DFT results

| Compound | Space group | Theory | Result |
|---|---|---|---|
| Zr$_{5}$Zn$_{4}$In | P4/mmm | DFT (r2SCAN) | distance between the nearest zirconium and zinc atoms 2.87 Å; distance between the nearest zirconium and indium atoms 3.10 Å |
| Na$_{2}$ZnBr$_{4}$ | Pnma | r²SCAN+rVV10 shifted to the HSE06 gap | absorption threshold for vertical transitions at α = 1 μm⁻¹ 5.16 eV; calculated blueshift of the absorption onset from the bandgap 0.03 eV; absorption threshold for vertical transitions at α = 10 μm⁻¹ 5.74 eV; direct absorption coefficient at 589 nm 0.00 per μm; photovoltaic efficiency limit of a 0.5 μm film from direct optical transitions 0.0 % |
| Rb$_{2}$MgU$_{2}$Te$_{6}$ | C2/m | r²SCAN+rVV10 | formation enthalpy -1.10 eV atom⁻¹ |
| LiTa$_{2}$H$_{6}$ | C2/m | DFT (r2SCAN) | CIELAB lightness 74; CIELAB a* (+ red, − green) -5; CIELAB yellow-blue coordinate b* 9; CIELAB chroma C* 10 |